Simulation summary

We ran PBEsol ΔSCF on r2SCAN+rVV10 geometries on a surface N atom (bonded to N and 2 Si; 1.9 Å below the adsorbate-free surface's top heavy atom) beside adsorbed atomic O on bare (0001) β-Si3N4 (adsorbed at a surface density of 0.67 × 10¹⁴ per cm²) (remark: its lab check passed, but had no case like this; the surface is metastable, as it has a lower form; a bond of the surface opens) and found that its N 1s core-electron binding energy (CEBE) from the adsorbate-free substrate's vacuum level on a scale anchored to one measured line is 403.75 eV and its XPS chemical shift of N 1s from the substrate component is 0.94 eV.
When an N atom (bonded to 2 Ta of the surface) of reacted NF3 (split into N (on Ta) and 3 × F (on Ta)) on bare cubic TaN(100), distorted (coverage 0.65 per nm²) is calculated with PBEsol ΔSCF on r2SCAN+rVV10 geometries (remark: its lab check passed, but had no case like this; the thin slab distorts; the surface is metastable, as it has a lower form; the slab is probably too thin, so it may be 0.4 eV off; other products may be lower), the nitrogen 1s electron binding energy below the Fermi level after calibration against a single experimental peak is 396.59 eV and the XPS chemical shift of N 1s from the substrate component is -2.05 eV.